* PrNi2Sb2 [I4/mmm]: GGA-PBE (remark: not the ground state) average volume per atom 21 Å³/atom
* HfZrO4 [P-4m2], under uniaxial strain of +3% in the [110] direction: GGA-PBEsol lowest q = 0 optical phonon frequency ν_opt (minus sign if imaginary) 50.60 1/cm, mean clamped-ion dielectric constant 5.386